| Compound | System | Method | Mean distance from P to 4 N neighbours (for the defect's P) [Å] | Net spin moment [μB] |
|---|---|---|---|---|
| GaN | P substituting for Ga, charge +2, C3v symmetry | r²SCAN | 1.696 | 0 |